| Crystal | Symmetry | System | Functional | Remark | Formation energy [eV] |
|---|---|---|---|---|---|
| ordered In0.75Ga0.25P0.125As0.875 | Pm | P_{i}[0] center, 32-atom cell, from the pure elements | SevenNet-l3i5 (machine-learned potential) | - | 2.10 |
| LaNaOSe | R3m | Cu_{i}[0] center, 28-atom cell, from the pure elements | DFT (r2SCAN) | - | 2.42 |
| Si3Ti3V2 | P6_3/mcm | Ti_{V}[0] center, 32-atom cell, from the pure elements | DFT (PBE) | doubtful: it includes the strain energy of another functional's geometry | -0.01 |
| ordered CdS0.5Te0.5 | P3m1 | H_{i}[0] center, 36-atom cell, from the pure elements | DFT-LDA | - | 1.19 |
| ordered In0.5Ga0.5Te | P4/mmm | Ga_{Te}[0] center (next to 4 Ga and 2 In), 32-atom cell, from the pure elements | DFT (PBE) | - | 0.88 |
| Ba2NbO6Zr | P4/mmm | Nb_{i}[0] center, 30-atom cell, from the pure elements | SevenNet-0 (machine-learned potential) | - | 6.39 |
| marcasite iron disulphide | Pnnm | S_{Fe}[0] center, 24-atom cell, S-rich | DFT (PBE) | - | 4.29 |
| ordered GeS0.5Se0.25Te0.25 | - | Ge_{Se}[0] center in a sheet, 32-atom cell, from the pure elements | DFT (PBEsol) | - | 1.91 |
| 4H-germanium | P6_3/mmc | H_{i}[0] center, 72-atom cell, from the pure elements | vdW-DF2 | doubtful: it includes the strain energy of another functional's geometry | 1.66 |
| Cu2PbS4Zn | I-4 | Vac_{Cu}[0] center (site 1 of 2), 32-atom cell, from the pure elements | PBE+D3 | doubtful: it includes the strain energy of another functional's geometry | 1.18 |
| ZrSiC2 | P3m1 | neutral Zr vacancy (site 1 of 3), 36-atom cell, from the pure elements | MACE-MPA-0 (machine-learned potential) | - | 5.68 |
| Sn2Si3Ge5 | Cm | neutral Ge vacancy (site 5 of 5), 30-atom cell, from the pure elements | DFT (PBEsol) | - | 1.16 |
| GaInNSb | R3m | Ga_{In}[0] center, 28-atom cell, from the pure elements | DFT (PBEsol) | - | 0.16 |
| ordered W0.25Mo0.75S2 | Pmm2 | Vac_{Mo}[0] center (site 2 of 3), 24-atom cell, from the pure elements | DFT-LDA | doubtful: it includes the strain energy of another functional's geometry | 6.93 |
| NbSe2 | - | neutral Se vacancy in a sheet, under +2.4% of biaxial strain in its plane, 36-atom cell, Nb-rich | optB88-vdW | doubtful: it includes the strain energy of another functional's geometry | 0.60 |
| S2Se3TeZn6 | Pm | Se_{i}[0] center, 24-atom cell, from the pure elements | DFT-LDA | doubtful: it includes the strain energy of another functional's geometry | 1.84 |